DFT-r2SCAN gives an O atom (bonded to 1 In, 1 Ga and 1 Zn at 1.86 to 2.08 Å) in amorphous InGaZnO4 of low density (4.75 g/cm³) (defect-free, quenched sample 8) (remark: such values missed their lab check; a learned potential made the glass) a ¹⁷O C_Q of 6.10 MHz and a quadrupolar asymmetry parameter η_Q of 0.24.